DFT results

GaN (10-10) surface, bare before adsorption, with 2.0 × 10¹⁴ H atoms/cm² adsorbed, surface unit cell of 0.99 nm²
functional: r2SCAN+rVV10
Q_Bader (mean) of added H bound to 1 N: 0.36 e
average H–N bond length of added H bonded to 1 N: 1.020 angstrom

rearranged bare monoclinic ZrO2(001) after replacement of 0.9 O/nm² with 2 Cl each, surface unit cell of 1.07 nm²
functional: r2SCAN+rVV10
Q_Bader (mean) of added Cl bound to 2 Zr: -0.72 e
average Cl–Zr bond length of added Cl bonded to 2 Zr: 2.648 angstrom

initially bare 4H-SiC(11-20) after adsorption of 3.7 I per nm², surface unit cell of 1.07 nm²
functional: r2SCAN+rVV10
Q_Bader (mean) of added I bound to 1 C: 0.11 e
average I–C bond length of added I bonded to 1 C: 2.162 angstrom